Within GGA-PBEsol, CuCdHgAlS4 [I-4] is found to have an E_form of -0.61 eV/atom.